HfTiO4 (C2/m, no. 12), (100)-oriented surface, 18.1-Å-thick slab by WC => calculated band gap 3.4 eV; vs lab value: HfTiO4 (orthorhombic, Pbcn): optical gap = 3.42 eV (film, annealed, indirect allowed transition, XPS Hf:Ti 0.38:0.62, optical absorption)
W2Si3Ge (Amm2, no. 38) by PET-MAD-S 1.6 (machine-learned potential) => bulk modulus 193 GPa
TaWC (P3m1) by r2SCAN+SOC => density of states within about 0.4 eV of the Fermi level 0.343 states/eV per atom
AgInS2 (Fdd2, no. 43), neutral In interstitial, 32-atom supercell at -1% (110) epitaxial strain by PBEsol => largest shift of a host atom 1.983 Å
ZrCo6Ge6 (P6/mmm, no. 191), (10-11)-oriented surface, 7.6-Å-thick slab by SevenNet-l3i5 (machine-learned potential) => surface energy 1.3 J/m²
GeSi5 (C2/m), Ga substituting for Ge, 1 in 6 by PBEsol => substitution energy 0.5 eV
Ga3AlPAs3 (R3m, no. 160) by r2SCAN+D3(BJ) => calculated widest gap near the Fermi level 1.504 eV, calculated gap between filled and empty levels 1.504 eV
rock salt InN (Fm-3m, no. 225), neutral N vacancy, 32-atom supercell, In-rich conditions by PBE => formation energy 1.5 eV
CuAlSi2N4 (I-4), In substituting for Al, 1 in 4 by PBE => lattice constant a 4.434 Å, lattice constant c 8.390 Å, mean distance from the doped site to its 4 nearest neighbours 2.119 Å, change in volume per atom 2.853 %
Ba2ZrTiO6 (P4mm, no. 99) by PBE => formation energy -3.2 eV per atom
ZrTa2Au (Ama2, no. 40) by PBEsol => volume 18 Å³ per atom
LiAgO (P-42m, no. 111) by HSE06+D4 => calculated widest gap near the Fermi level 1.961 eV, calculated gap between filled and empty levels 1.961 eV
Si2GeSn (R3m, no. 160), (11-20)-oriented surface, 8.2-Å-thick slab passivated with hydrogen by PBE (remark: doubtful: the reference from which the result counts may be unsound) => surface energy relative to the bulk and H2 molecules 0.121 J/m²
GeSi3 (R-3m, no. 166), neutral Ge vacancy, 32-atom supercell, Ge-rich conditions by LDA (remark: doubtful: it includes the strain energy of another functional's geometry) => formation energy 3.5 eV
GeSnSTe (R3m, no. 160), P on the S site, sublattice concentration 1/7 by WC => calculated widest gap near the Fermi level 0.324 eV, calculated gap between filled and empty levels 0.000 eV
fluorite-type CoSi2 (Fm-3m), neutral Co-on-Si antisite, 24-atom cell by LDA => density of states within about 0.4 eV of the Fermi level 0.431 states/eV per atom, net spin moment of the cell 0.007 μB, largest spin moment on one atom 0.005 μB
MgTaNbO6 (P-421m, no. 113), (100)-oriented surface, 4.7-Å-thick slab by PBEsol => surface energy 1.0 J/m²
rock-salt SnTe (Fm-3m), (001) surface, 18.9 Å film by HSEsol (remark: doubtful: the step to a band edge, which was taken from another method's bands, may not hold here) => electron affinity 3.8 eV; vs lab value: SnTe (cubic, Fm-3m): electron affinity = 4.5 eV (298 K)
MgZnO2 (P3m1, no. 156), neutral Zn vacancy (site 1 of 3), cell size N_atoms = 36 by PBEsol (remark: doubtful: the moment doesn't fit the electron count, so bands are partly filled on this k-mesh) => net spin moment of the cell 1.751 μB, largest spin moment on one atom 0.297 μB
In2AlGaS6 (R3) by PET-OMAD-S (machine-learned potential) => bulk modulus 86 GPa
Sc2YInO6 (R3, no. 146) by PBEsol => lattice constant a 5.482 Å, lattice constant c 14.38 Å
Mo3SSe3Te2, neutral Se vacancy (site 2 of 3) in a sheet, cell size N_atoms = 27 by HSE06@PBE => calculated widest gap near the Fermi level 1.552 eV, calculated gap between filled and empty levels 1.552 eV
LiSiNO (Pca21, no. 29), (100)-oriented surface, 5.2-Å-thick slab by PBEsol => surface energy 1.5 J/m²
BiGaCS (R3m, no. 160), nanosheet, 2-layer by PBE+D4 (remark: doubtful) => electron affinity 5.9 eV